DFT results

Task: estimate the GGA-PBEsol result for ordered Sc0.75Al0.25N (space group Cmmm).
Answer: ΔE_f -1.83 eV atom⁻¹

Task: estimate the HSE06 hybrid DFT result for CSi2 (space group I41/amd) (remark: doubtful: it includes the strain energy of another functional's geometry).
Answer: ΔE_f 0.21 eV atom⁻¹

Q: What does r2SCAN+rVV10 give for ordered SnS0.5Se1.5 (space group P-1)?
A: The ΔE_f is -0.47 eV atom⁻¹.

Q: What does r2SCAN+SOC give for PdPtSb2 (space group P-3m1)?
A: The ΔE_f is -0.43 eV atom⁻¹.

Task: estimate the rVV10 result for GaAg3 (space group Pm-3m).
Answer: ΔE_f 0.01 eV atom⁻¹

Task: estimate the HSE06 hybrid DFT result for VAg2 (space group P6/mmm) (remark: not the ground state; doubtful: it includes the strain energy of another functional's geometry).
Answer: ΔE_f 0.55 eV atom⁻¹

Task: estimate the PET-MAD-S 1.6 (machine-learned potential) result for RhCu2Al2 (space group P3m1).
Answer: ΔE_f -0.39 eV atom⁻¹

Q: What does LAK give for CdSiTeO6 (space group P312)?
A: The ΔE_f is -1.88 eV atom⁻¹.

Q: What does GGA-PBEsol give for Sc2Co2MnCuGe4 (space group C222)?
A: The ΔE_f is -0.48 eV atom⁻¹.

Q: What does RPA@r2SCAN give for PtAuAg2 (space group P-6m2)?
A: The ΔE_f is -0.05 eV atom⁻¹.

Q: What does GGA-PBEsol give for K5AuP2 (space group R-3m)?
A: The ΔE_f is -0.36 eV atom⁻¹.

Q: What does AM05 give for LaRh2SiAs (space group I4mm)?
A: The ΔE_f is -1.06 eV atom⁻¹.

Task: estimate the DFT-LDA result for TaTi3C2N2 (space group P-6m2) (remark: doubtful: it includes the strain energy of another functional's geometry).
Answer: ΔE_f -1.50 eV atom⁻¹

Task: estimate the r2SCAN+D3(BJ) result for La2GeMoO8 (space group I-4).
Answer: ΔE_f -2.90 eV atom⁻¹

Task: estimate the DFT-LDA result for Ni5In (space group Cmmm) (remark: doubtful: it includes the strain energy of another functional's geometry).
Answer: ΔE_f -0.03 eV atom⁻¹

Q: What does SevenNet-0 (machine-learned potential) give for La2CN2O2 (space group P-3m1)?
A: The ΔE_f is -2.21 eV atom⁻¹.

Task: estimate the PET-OMat-S (machine-learned potential) result for Ca4Sn6AlZn (space group P1).
Answer: ΔE_f -0.42 eV atom⁻¹

Q: What does r2SCAN+D3(BJ)-ATM+SOC give for Cs2Li3AgCl4I2 (space group P1) (remark: doubtful: it includes the strain energy of another functional's geometry)?
A: The ΔE_f is -1.78 eV atom⁻¹.

Q: What does DFT-LDA give for V3S2 (space group I4/mmm)?
A: The ΔE_f is -0.98 eV atom⁻¹.

Q: What does vdW-DF-C09 give for HfZrCS (space group P-6m2) (remark: doubtful: it includes the strain energy of another functional's geometry)?
A: The ΔE_f is -1.61 eV atom⁻¹.

Task: estimate the TM result for Mg3Ta2NbN6 (space group C2/m) (remark: doubtful: it includes the strain energy of another functional's geometry).
Answer: ΔE_f -1.17 eV atom⁻¹

Task: estimate the GGA-PBEsol result for TiCu2Ga (space group F-43m).
Answer: ΔE_f -0.22 eV atom⁻¹

Q: What does DFT-LDA give for Mn3Fe2NiAl6 (space group Cmmm) (remark: doubtful: it includes the strain energy of another functional's geometry)?
A: The ΔE_f is -0.38 eV atom⁻¹.

Q: What does DFT-LDA give for ordered AlTeBr0.5I0.5 (space group Cm)?
A: The ΔE_f is -0.82 eV atom⁻¹.

Task: estimate the PET-OMat-S (machine-learned potential) result for ordered Sr0.5Ca1.5Rh3Zn (space group R3m).
Answer: ΔE_f -0.42 eV atom⁻¹

Task: estimate the optPBE-vdW result for ZrTi4MoN6 (space group P3m1).
Answer: ΔE_f -1.58 eV atom⁻¹

Q: What does DFT-LDA give for ordered CsSn0.5Ge0.5FBr2 (space group Pm)?
A: The ΔE_f is -1.95 eV atom⁻¹.

Q: What does GGA-PBEsol give for AgInGa4S4Se4 (space group P-42m)?
A: The ΔE_f is -0.55 eV atom⁻¹.

Task: estimate the r2SCAN+SOC result for Y2S (space group P63mc).
Answer: ΔE_f -1.52 eV atom⁻¹

Q: What does GGA-PBEsol give for AgMn2InTe4 (space group I-42m)?
A: The ΔE_f is -0.09 eV atom⁻¹.

Q: What does GGA-PBEsol give for BaZnAsH (space group P3m1)?
A: The ΔE_f is -0.75 eV atom⁻¹.

Task: estimate the SCAN+rVV10 result for Rb2YScS4 (space group P-3m1).
Answer: ΔE_f -2.13 eV atom⁻¹